When neutral antisite Ta on the Eu sublattice in EuTa2O6 (P4/mmm, No. 123) (36-atom supercell, elemental reference states) is calculated with DFT (r2SCAN), the energy of formation is 7.30 eV.
When a neutral Se vacancy in a sheet of Ta2MoS5Se (36-atom supercell, elemental reference states) is calculated with rev-vdW-DF2 (remark: doubtful: it includes the strain energy of another functional's geometry), the energy of formation is 2.06 eV.
We ran DFT (r2SCAN) on a neutral B vacancy (site 1 of 3) in AlB3P4 (R3m, No. 160) (32-atom supercell, elemental reference states) and found that its energy of formation is 3.25 eV.
When the neutral Y self-interstitial in Y2Cu2Ga (C2/m, No. 12) (35-atom supercell, elemental reference states) is calculated with hybrid DFT (HSE06) (remark: doubtful: it includes the strain energy of another functional's geometry), the energy of formation is 3.40 eV.
When the neutral Ag self-interstitial in Ag3AsO4 (P-1, No. 2) (32-atom supercell, elemental reference states) is calculated with hybrid DFT (HSE06) (remark: doubtful: it includes the strain energy of another functional's geometry), the energy of formation is 1.72 eV.
We ran MACE-MPA-0 (machine-learned potential) on a neutral Si vacancy (site 1 of 2) in SnGe3Si (Imm2, No. 44) (30-atom supercell, elemental reference states) and found that its energy of formation is 2.14 eV.
When a neutral Sb vacancy (site 4 of 4) in FeNiSb6 (C2/m) (32-atom cell, from the pure elements) is calculated with vdW-DF2 (remark: doubtful: it includes the strain energy of another functional's geometry), the energy of formation is 1.04 eV.
We ran r2SCAN+D3(BJ)-ATM on a neutral Ru vacancy (site 1 of 2) in TiRu3O8 (P2/m) (48-atom cell, from the pure elements) and found that its energy of formation is 3.69 eV.
We ran r2SCAN+SOC on a neutral V vacancy in VHfNbC3 (P3m1) (24-atom cell, from the pure elements) and found that its energy of formation is 5.89 eV.
We ran r2SCAN+D3(BJ) on a neutral Se vacancy (site 3 of 3) in Ga4Se3S (P-6m2, No. 187) (48-atom supercell, elemental reference states) and found that its energy of formation is 3.11 eV.
When the neutral Rh self-interstitial in Ba5Rh2Au (Fmmm, No. 69) (32-atom supercell, elemental reference states) is calculated with DFT (r2SCAN), the energy of formation is 0.34 eV.
When a neutral Ti vacancy in Ti2WTa2C5 (R-3m, No. 166) (40-atom supercell, elemental reference states) is calculated with hybrid DFT (HSE06) (remark: doubtful: it includes the strain energy of another functional's geometry), the energy of formation is 6.28 eV.
We ran BLYP on a neutral Sb vacancy (site 1 of 3) in InGa4P2Sb3 (R3m, No. 160) (30-atom supercell, elemental reference states) (remark: doubtful: it includes the strain energy of another functional's geometry) and found that its energy of formation is 1.18 eV.
When a neutral Ag vacancy in CaLa2Ag6 (P6/mmm) (27-atom cell, from the pure elements) is calculated with DFT (PBEsol), the energy of formation is 0.92 eV.
When a neutral In interstitial in InAlS3 (P63/mmc) (30-atom cell, from the pure elements) is calculated with DFT (r2SCAN), the energy of formation is 2.57 eV.
When a neutral B vacancy (5-fold site) in YTaCo4B4 (P4/mmm, No. 123) (40-atom supercell, elemental reference states) is calculated with hybrid DFT (HSE06) (remark: doubtful: it includes the strain energy of another functional's geometry), the energy of formation is 3.46 eV.
When neutral antisite In on the Al sublattice in ScIn2AlO6 (R3, No. 146) (40-atom supercell, elemental reference states) is calculated with PET-OMat-S (machine-learned potential), the energy of formation is 3.88 eV.
When a neutral Y vacancy in LaYSeS (R3m, No. 160) (28-atom supercell, elemental reference states) is calculated with r2SCAN+SOC, the energy of formation is 1.79 eV.
When a neutral Te vacancy (5-fold site) in La4Te7 (Cmm2, No. 35) (33-atom simulation cell, La-rich chemical potentials) is calculated with hybrid DFT (HSE06) (remark: doubtful: it includes the strain energy of another functional's geometry), the energy of formation is 1.01 eV.
When a neutral Mo vacancy in Ti3Mo2Ni (P4/mmm, No. 123) (24-atom supercell, elemental reference states) is calculated with DFT-LDA (remark: doubtful: it includes the strain energy of another functional's geometry), the energy of formation is 2.22 eV.
We ran vdW-DF2 on neutral antisite Pb on the Se sublattice (site 1 of 4) in Pb6SnSe7 (C2/m, No. 12) (42-atom supercell, elemental reference states) (remark: doubtful: it includes the strain energy of another functional's geometry) and found that its energy of formation is 3.28 eV.
When a neutral Sn vacancy (site 2 of 2) in Zr2Sn3Se10 (C2/m) (30-atom cell, from the pure elements) is calculated with HSE06+D3(BJ) (remark: doubtful: it includes the strain energy of another functional's geometry), the energy of formation is 3.37 eV.
When neutral antisite Mg on the In sublattice in Mg2VIn3S8 (R-3m, No. 166) (28-atom supercell, elemental reference states) is calculated with DFT (PBEsol), the energy of formation is -1.18 eV.
We ran r2SCAN+D4 on a neutral Se vacancy (next to 2 Cd, 1 Mg and 1 Zn) in Mg3Cd3Zn2Se8 (P-4, No. 81) (32-atom supercell, elemental reference states) (remark: doubtful: it includes the strain energy of another functional's geometry) and found that its energy of formation is 3.22 eV.
We ran DFT-LDA on a neutral Mo vacancy (next to 3 S and 3 Se) in Mo2SSe2Te (P3m1, No. 156) (24-atom supercell, elemental reference states) (remark: doubtful: it includes the strain energy of another functional's geometry) and found that its energy of formation is 5.81 eV.
When the neutral B self-interstitial in Ga2AlB3As6 (Cm, No. 8) (48-atom supercell, elemental reference states) is calculated with DFT (PBEsol) (remark: doubtful: it relaxed to a cell whose proportions differ from the given one's by over 8%), the energy of formation is 2.82 eV.
When a neutral Ru vacancy in Nb2MoRu (P4/mmm, No. 123) (32-atom supercell, elemental reference states) is calculated with PET-MAD-S 1.6 (machine-learned potential), the energy of formation is 2.60 eV.
When a neutral O interstitial in Sn2GeSiO8 (Imm2) (36-atom cell, from the pure elements) is calculated with DFT (PBEsol), the energy of formation is 2.02 eV.
When a neutral H interstitial in SnGe13 (R3m) (42-atom cell, Sn-rich) is calculated with DFT-LDA (remark: doubtful: it includes the strain energy of another functional's geometry), the energy of formation is 1.19 eV.
We ran DFT (PBEsol) on neutral antisite In on the Ti sublattice in Ti6PtIn (Pm-3, No. 200) (32-atom supercell, elemental reference states) and found that its energy of formation is 0.59 eV.
We ran DFT-LDA on a neutral Cu interstitial in PtAu2Cu4 (I4/mmm) (28-atom cell, from the pure elements) (remark: doubtful: it includes the strain energy of another functional's geometry) and found that its energy of formation is -1.01 eV.
We ran r2SCAN+SOC on a neutral Sn vacancy in Ba4SnP (P4/mmm, No. 123) (24-atom supercell, elemental reference states) (remark: doubtful: it includes the strain energy of another functional's geometry) and found that its energy of formation is 2.90 eV.